[HSE06 hybrid DFT] 4H-SiC, P(Si)-C(i) complex, 4H polytype, charge +1, spin 1, on the hexagonal site of Si, about Cs symmetry, nucleus: C with 1 P at 1.82 Å and 3 Si at 1.92 to 1.94 Å, 3.3 Å from the atom with the most spin, mean of 2 alike: A_iso(¹³C) = 15.5 MHz, ¹³C anisotropic hyperfine parameter b (A∥ = a + 2b) = 1.76 MHz, integrated spin magnetization in the atom's Voronoi volume = 0.032 electrons, s contribution to the site's PAW-sphere spin magnetisation = 0.004 electrons, net p-electron spin within the atom's projector augmented-wave sphere = 0.015 electrons